DFT results

1. tetragonal Ba2Ag3InBi4 [P-4m2, no. 115]: r²SCAN+rVV10 EFG Vzz (Ba) 1.34 ×10²¹ V/m², (Vxx − Vyy)/Vzz at the Ba site 0.20, modulus of the barium nuclear quadrupole coupling e²Qq/h 7.65 MHz, highest-frequency Ba NQR line 3.85 MHz, EFG Vzz (In) -8.85 ×10²¹ V/m², (Vxx − Vyy)/Vzz at the In site 0.00
2. wadeite-type Rb2HfSi3O9: r2SCAN meta-GGA valence-band separation Ev1 − Ev2 0.00 eV
3. orthorhombic PdCu6Zn2 [Immm, no. 71]: r2SCAN meta-GGA color coordinate L* 87, CIE a* 2, CIE b* 6, CIE 1976 a,b chroma 7
4. orthorhombic Ca2ZnAl [Amm2, no. 38]: r2SCAN meta-GGA formation energy per atom -0.24 eV/atom
5. orthorhombic NiSn [Pbam, no. 55]: r2SCAN meta-GGA ε′(633 nm) -1.4, imaginary relative permittivity (2nk) at 633 nm 17
6. Ti3IrC [Imma]: r2SCAN meta-GGA average net Bader charge per Ti atom 1.54 e, average net Bader charge per Ir atom -2.50 e, average net Bader charge per C atom -2.12 e
7. CsHgScF6 [P312]: r2SCAN meta-GGA valence-band separation Ev1 − Ev2 0.00 eV
8. tetragonal Ni2CuIn [I4/mmm, no. 139]: r2SCAN meta-GGA EFG Vzz (Ni) 1.91 ×10²¹ V/m², (Vxx − Vyy)/Vzz at the Ni site 0.00, modulus of the nickel nuclear quadrupole coupling e²Qq/h 7.47 MHz, highest-frequency Ni NQR line 3.74 MHz, EFG Vzz (Cu) -1.75 ×10²¹ V/m², (Vxx − Vyy)/Vzz at the Cu site 0.00